Computed values

Within r2SCAN meta-GGA, PdNb<sub>2</sub>Ta (space group P4mm, No. 99) is found to have a magnitude of e²qQ/h at the Pd site of 102 MHz and a Pd NQR frequency ν<sub>NQR</sub> (highest line) of 30.7 MHz. Mn<sub>4</sub>Be<sub>3</sub>Si<sub>3</sub>O<sub>12</sub>Se (space group P-43n, No. 218) was studied in r2SCAN+U shifted to the HSE06 gap, where its zero-frequency electronic refractive index equals 1.75, its optical permittivity ε<sub>opt</sub> equals 3.05, its n at 589 nm equals 1.78, its Abbe number (ν<sub>d</sub>) equals 38, its lowest photon energy with direct absorption coefficient α<sub>dir</sub> ≥ 1 μm⁻¹ equals 4.66 eV and its computed E<sub>onset</sub> − E<sub>g</sub> equals 0.12 eV.